Compound & Theory & Remark & Migration barrier of the Mg_Ru–V_Ru complex in the [1-210] direction [eV] & Migration barrier of the Mg_Ru–V_Ru complex in the [10-1-1] direction [eV] & Mg interstitial/interstitialcy migration energy, [1-210] direction [eV] \\
\hline
grain-boundary diffusion of Mg along the (10-12)[1-210] symmetric tilt boundary of hcp Ru & RPBE & the same calculation in r2SCAN missed its lab check & 2.43 & 2.88 & 1.27 \\